Calculations on an ordered monolayer of the sulfonic acid C4H10O3S (R-SO3H → RSO3* + H*, R = butyl, H* on a surface anion) on bare GaN(10-10) (4.06 molecules per nm², 2 per cell) with BEEF-vdW on rev-vdW-DF2 geometries (remark: not checked against measurements) yield a reaction energy per molecule relative to the uncoated surface and gas-phase molecules (negative = favorable) of -3.48 eV.